| Compound | Space group | Case | Method | Remark | Result |
|---|---|---|---|---|---|
| amorphous In-Ga-Zn-O (In:Ga:Zn = 1:1:4) | - | O atom (bonded to 4 Zn; 3.66 Å from the defect) at an O vacancy holding two H (charge +2; as one H on metal and a hydroxyl; the missing O was bonded to 4 Zn; nearest metals Zn at 2.0 Å, Zn at 2.3 Å, Zn at 2.3 Å, Zn at 2.3 Å and Zn at 3.5 Å) | HSE06 on r2SCAN geometries | such values missed their lab check; a learned potential made the glass | ¹⁷O QCC (C_Q) 1.85 MHz |
| GaInO$_4$Zn | P2/m | N$_{\mathrm{O}}$-V$_{\mathrm{O}}$ pair, Ga and Zn ordered in rows, charge +1, on the O site with 2 Ga at 1.88 to 2.15 Å and 2 Zn at 1.97 Å, atom: O with 2 Ga at 1.91 to 1.98 Å and 2 Zn at 2.06 to 2.12 Å, 2.5 Å from the defect | r2SCAN ΔSCF | such values missed their lab check | O 1s core-level shift relative to the same site in the perfect crystal 0.72 eV; O 1s XPS chemical shift vs. the mean of all oxygen sites in the defect-free crystal 0.99 eV; initial-state contribution to the O 1s core-level shift relative to the same site in the perfect crystal 0.92 eV; final-state contribution to the O 1s core-level shift relative to the same site in the perfect crystal -0.20 eV |
| β-Ga2O3 | C2/m | interstitial N, charge +2, C1 symmetry, local vibrational mode: the highest of 2, mainly a stretch of O-N | r²SCAN | its lab check passed, but had no case like this | isotopic shift in harmonic frequency on replacing the defect's ¹⁴N with ¹⁵N -25.2 cm^-1; change in harmonic vibrational frequency on ¹⁸O labelling of one ¹⁶O lying 1.30 Å from the N of the defect -25.9 cm^-1 |
| surface decomposition of Al(CH$_3$)ClI* to Al(CH$_3$)I* + Cl* on the Al termination of Al$_3$Ta(110) | - | - | harmonic transition-state theory on optB88-vdW//rev-vdW-DF2 | the same calculation in rev-vdW-DF2 missed its lab check on barriers; no saddle was found on the path | log10 of the forward rate constant in s⁻¹ at 200 °C 8.8; log10 of the forward rate constant in s⁻¹ at 300 °C 9.7; log10 of the forward rate constant in s⁻¹ at 400 °C 10.3; common logarithm of the reaction probability per molecule striking the surface from the gas at 300 °C 0.0 |
| amorphous Si$_3$N$_4$ surface with 4.3 NH$_2$ nm⁻² and 4.3 NH nm⁻² | - | reaction N-H* + Hf(NMe2)4 → N-Hf(NMe2)3* + HNMe2 (Hf(NMe2)4 = tetrakis(dimethylamido)hafnium) at a full inhibitor layer of acetylacetone (enol) (bound by Hacac + NH2* → C5H7O2* + NH3; 3.4 per nm²), surface cell area 1.16 nm² | optB88-vdW//r2SCAN+rVV10 | not checked against measurements; from a constrained structure, not a true saddle; its edge-sharing tetrahedra may be unusually reactive; one patch of a glass that a learned potential made; the slab has a lower form | transition-state energy relative to the separated reactants 4.78 eV; activation barrier from the adsorbed state 5.95 eV; ΔE$_{TS}$, inhibited minus uninhibited surface, each at its best site 5.72 eV |
| initially clean cubic TaN(100) after adsorption of 7.8 F atoms per nm² | - | 0.77 nm² supercell | r2SCAN+rVV10 | r2SCAN+rVV10's magnetism here may be an artefact; the starting surface has a lower form | q_Ta from Bader analysis before modification, averaged over surface Ta that will bond to 1 added F 1.90 e; Q$_{Bader}$ (mean, after modification) of surface Ta bonded to 1 added F 2.39 e; initial mean bond distance to back-bonded N neighbors, intact bonds, for surface Ta that takes up 1 added F 2.189 angstrom; average backbond length to N after the modification for surface Ta bound to 1 of the added F (intact backbonds only) 2.207 angstrom |
| rock-salt AlN with 18.8% of the cations replaced by Zn and 6.25% of the N atoms removed for charge neutrality | - | relaxed lattice parameters and positions (zero stress), one Al$_{39}$Zn$_9$N$_{45}$ SQS, no configurational averaging | r²SCAN | not checked against measurements | unit-cell dimension a 4.105 angstrom |
| isolated neutral Co–Xe diatomic system | - | lowest-energy state found, zero impact parameter, as a function of c.m. collision energy | scalar-relativistic PBE0 | not checked against measurements | minimum internuclear distance at a collision energy of 1000 eV 0.627 angstrom; minimum internuclear distance at a collision energy of 3000 eV 0.4508 angstrom |
| Ru$_2$Si | Pnma | - | TASK | not checked against measurements | Sharvin conductance per unit area through the (001) plane 0.558 ×10¹⁵ S/m²; Sharvin conductance per unit area through the (100) plane 0.499 ×10¹⁵ S/m²; Sharvin conductance per unit area through the (010) plane 0.758 ×10¹⁵ S/m²; Sharvin conductance per unit area through the (110) plane 0.658 ×10¹⁵ S/m²; Sharvin conductance per unit area through the (101) plane 0.552 ×10¹⁵ S/m²; Sharvin conductance per unit area through the (011) plane 0.702 ×10¹⁵ S/m² |
| O-precovered Mo(110) (10.7 O per nm²) with adsorbed H$_2$O | - | supercell area of 1.12 nm² | optB88-vdW//rev-vdW-DF2 | the same calculation in rev-vdW-DF2 missed its lab check on clean surfaces; the layer rearranges into a lower form than its reference | chemisorption or physisorption energy (negative if bound) -0.82 eV; adsorption energy relative to that on the clean surface (positive = destabilized) -0.13 eV |
| O at the 86° (8 $\bar{9}$ 1 5)/(4 $\bar{3}$ $\bar{1}$ $\bar{1}$5) asymmetric GB in hcp Ru | - | lowest-energy configuration from the search, coverage 7.72 nm⁻² | PBEsol | not checked against measurements; the solute changed the boundary's structure; a lower structure may exist | average E$_{seg}$ per solute atom with respect to the preferred site in bulk Ru, negative if bound -2.78 eV |
| AlAs$_4$In$_3$ | P$\bar{4}$3m | Mg$_{\mathrm{In}}$, ordered alloy | DD-RSH-CAM + a hydrogenic model with r2SCAN's band mass | spin-orbit coupling matters here, and is left out; this method missed its lab check | E(−/0) - E$_{VBM}$ 0.04 eV; E$_{CBM}$ - E(−/0) 1.11 eV |
| reactant complex of the gas-phase reaction HfCpCl3 + SiH3NHSiH3 → Hf(N(SiH3)2)Cl3 + CpH | - | singlet; second reactant: a molecular model of an imide bridge; surface modeled: silicon nitride | PBE0-D3(BJ)//ωB97X-D3(BJ) | not checked against measurements | H(298 K) − ΣH(free reactants, 298 K) -32.2 kJ mol⁻¹ |
| In$_2$O$_3$ in the amorphous state | - | O atom (neighbours In at 2.03 Å (which has 5 O), In at 2.19 Å (6 O), In at 2.21 Å (6 O), In at 2.22 Å (5 O); 2.58 Å from the defect) at an O vacancy (charge +2; the missing O was bonded to 4 In; nearest metals In at 1.9 Å, In at 2.3 Å, In at 2.6 Å, In at 2.8 Å and In at 3.0 Å), 1 eV broadening, energies calibrated against the measured ZnO peak | r2SCAN with a full core hole | not checked against measurements; a learned potential made the glass | σ$_{peak}$ (O K-edge absorption, 1st of 2 peaks) 1.12 Mb; absolute height of the 2nd of 2 peaks in the oxygen K-edge absorption spectrum 0.99 Mb |
| NH$_3$-covered Mo/Si-terminated tetragonal MoSi$_2$(110) | - | supercell area of 1.25 nm² | RPBE//rev-vdW-DF2 | not checked against measurements | integral adsorption energy per adsorbate at 0.8 nm⁻² (negative if bound) -0.71 eV; integral adsorption energy per adsorbate at 3.2 nm⁻² (negative if bound) -0.55 eV |
| dissociative electron attachment to gas-phase SnF$_2$I yielding I⁻ and SnF$_2$ | - | - | B2GP-PLYP-D3(BJ)//ωB97X-D3(BJ) | not checked against measurements | thermodynamic energy threshold E$_{thr}$ at 0 K -2.39 eV |
| vacant O site with nitrogen introduced, located close to where amorphous Al$_2$O$_3$ meets the (001) face of bixbyite In$_2$O$_3$ | - | distance from interface 1 into the amorphous Al$_2$O$_3$: 1.2 Å | HISS | one site in one model; the same calculation in HSE06 missed its lab check | +3/+2 thermodynamic transition level with respect to the VBM of bixbyite In$_2$O$_3$ 1.85 eV; +2/0 thermodynamic transition level with respect to the VBM of bixbyite In$_2$O$_3$ 2.47 eV; 0/-1 thermodynamic transition level with respect to the VBM of bixbyite In$_2$O$_3$ 3.29 eV |
| α-cristobalite SiO$_2$(101) slab with 4.9 single Si–OH groups per square nanometer of surface | - | reaction O-AlEt2* + NH2 → O-AlEt(CH2CH2)* + NH3 (hydrogen abstraction by a radical; following O-H* + AlEt3 → O-AlEt2* + C2H6; the grafted Al is bonded to one O and one OH of the surface), cell area 1.63 nm² | RPBE//r2SCAN+rVV10 | not checked against measurements; no other adsorption site was searched | E(pre-reaction complex) − E(surface) − E(gas-phase reactant) -0.32 eV |
| monoclinic HfO$_2$ | - | Ag$_{\mathrm{i}}$, net magnetization 0 μB (q = +3), 1 μB (q = +2) | HSE06 | such energies were too low in their lab check | vertical emission energy for recombination of a conduction band electron with the defect in charge state +3 3.43 eV; E$_{abs}$ for electron photoemission to the conduction band from q = +2 (vertical) 5.68 eV |
| silicon (100) surface (2×1) whose dimers each carry one hydrogen atom and one OH group, with all the groups on the same side of the row | - | Si atom (in a molecule with no bond to the surface; bonded to N and 3 C) of intact adsorbed SiMe3(NMe2), θ = 0.85 nm⁻² | PBEsol ΔSCF on r2SCAN+rVV10 geometries | not checked against measurements | ΔBE(Si 2p3/2) vs. Si bonded to N and 3 C in Me3SiNMe2(g) -0.45 eV |
| P-doped SnO$_2$ (P42/mnm, 4.17% of Sn sites substituted, 1.1×10²¹ cm⁻³) | - | neutral dopants arranged periodically, fixed undoped r2SCAN cell, without spin-orbit interaction | LAK on r2SCAN geometries | the same calculation in HSE06 missed its lab check | E$_F$ relative to the VB edge 3.115 eV; blue shift of the absorption edge 1.113 eV; electron optical effective mass 0.406 m₀; unscreened plasma energy ħω_p 1.98 eV |
| amorphous In-Ga-Zn-O (In:Ga:Zn = 1:1:2) | - | O atom (neighbours Zn at 1.93 Å (which has 4 O), In at 2.05 Å (5 O), In at 2.17 Å (5 O)), no defects, quench #2, broadening = 1 eV, energy calibrated to expt. ZnO peak | LAK with a full core hole on r2SCAN geometries | not checked against measurements; a learned potential made the glass | σ$_{peak}$ (O K-edge absorption, 1st of 3 peaks) 1.01 Mb; absolute height of the 2nd of 3 peaks in the oxygen K-edge absorption spectrum 0.78 Mb; O K-edge absorption cross section at the 3rd of 3 peaks 0.45 Mb |
| Os | P6$_3$/mmc | glide on (10$\bar{1}$1) with slip vector 1/3[$\bar{1}$2$\bar{1}$0] | LDA on r2SCAN geometries | not checked against measurements | unstable stacking fault energy γ$_{usf}$ with in-plane relaxation also allowed 2047 mJ/m² |
| O vacancy with added N near the amorphous HfO$_2$/amorphous InGa$_3$Zn$_2$O$_8$ interface | - | distance from interface 1 into the amorphous HfO$_2$: 0.2 Å | HISS | one site in one model; a metastable level in HSE06; the glass itself may hold the carrier; includes a wider rearrangement of the stack; its depth differs with its charge; the same calculation in HSE06 missed its lab check | +1/0 trap level above the valence band edge of amorphous InGa$_3$Zn$_2$O$_8$ 3.43 eV |
| elementary step Si(CH$_3$)(CHCH$_2$)* + * → SiCHCH$_2$* + CH$_3$* on Cu(111) | - | - | harmonic transition-state theory on rev-vdW-DF2 | this method missed its lab check on barriers | log10 of the forward rate constant in s⁻¹ at 200 °C 0.3; log10 of the forward rate constant in s⁻¹ at 300 °C 2.5; log10 of the forward rate constant in s⁻¹ at 400 °C 4.1; log10 of the reverse rate coefficient in s⁻¹ per surface site at 300 °C, for unit coverages of the reacting species 9.3 |
| gaseous HfOF | - | name: fluorooxohafnium | ωB97M-V//ωB97X-D3(BJ) | - | Hf 6s AO contribution to the ionized MO (vertical ionization) 68 %; Hf 5d AO contribution to the ionized MO (vertical ionization) 20 %; fraction of the vertically ionized orbital outside the occupied free-atom shells 11 %; hole-orbital RMS radius (vertical ionisation) 1.8 angstrom |
| 4H-CSi | - | Mg$_{\mathrm{C}}$, 4H, Mg_C(k), q = +2, 2 unpaired spins, relaxed off-center, no phonon–carrier scattering, n$_{def}$ = 1×10²⁰ cm⁻³, orientational average | PBEsol (partly with r2SCAN force constants) + T-matrix and Boltzmann transport | the same calculation in r2SCAN missed its lab check on dopants that give free carriers; leaves out scattering by the defect's spin or reorientation; may not be converged in the phonon mesh; from a small supercell, whose images affect the defect strongly | lattice thermal conductivity κ$_L$ at 300 K in the mass-only approximation for defect scattering 386 W/(m·K) |
| Cu$_4$Na$_3$S$_4$ | Pbam | after r2SCAN structural relaxation, unit cell with c < a < b | PBEsol + Boltzmann transport with a constant mean free path | not checked against measurements | relative resistivity change in a transverse magnetic field (orbital effect, averaged over three axes, B times mean free path of 100 T nm) 1.4 %; relative resistivity change in a transverse magnetic field (orbital effect, averaged over three axes, B times mean free path of 1000 T nm) 48 %; orbital Δρ/ρ (B ∥ I, three-axis average, Bℓ = 100 T nm) 0.78 %; orbital Δρ/ρ (B ∥ I, three-axis average, Bℓ = 1000 T nm) 19 % |
| amorphous In-Ga-Zn-O (In:Ga:Zn = 4:2:3) | - | O atom (bonded to 1 In, 2 Ga and 1 Zn; to 2 In and 2 Ga without the defect; 3.77 Å from the defect) at interstitial H (charge -1; as a hydroxyl; nearest metals Ga at 2.4 Å, Zn at 2.6 Å, Zn at 2.8 Å, In at 2.9 Å and Ga at 3.0 Å) | LAK on r2SCAN geometries | such values missed their lab check; a learned potential made the glass; metals trap two of the electrons, and in HSE06 such forms are almost never as stable as charge +1 | ¹⁷O QCC (C_Q) -3.69 MHz |
| isolated neutral Y–La diatomic system | - | lowest state found, referenced to the free atoms | scalar-relativistic ωB97M-V | not checked against measurements | pair interaction energy at an interatomic distance of 2.4 Å -1.012 eV |
| cyclo[C(CHCH$_2$)CHCHCHCH]* → cyclo[C(CHCH)CHCHCHCH]* + H* on Ir(111) | - | - | harmonic transition-state theory on RPBE//rev-vdW-DF2 | - | log10 of the forward rate constant in s⁻¹ at 200 °C 6.1; log10 of the forward rate constant in s⁻¹ at 300 °C 7.4; log10 of the forward rate constant in s⁻¹ at 400 °C 8.3; log10 of the reverse rate coefficient in s⁻¹ per surface site at 300 °C, for unit coverages of the reacting species 7.1 |
| reaction CHC* → CH* + C* on Ni/Si-terminated NiSi(010) (axes b < a < c) | - | - | rev-vdW-DF2 | the saddle has no imaginary mode on a rigid slab; the barrier may be too low, as DFT didn't follow the whole path | C···C distance in the TS, breaking bond 2.25 angstrom; net charge on the adsorbate at the saddle point (Bader partitioning) -2.62 e; ZPE correction to the forward barrier -0.04 eV |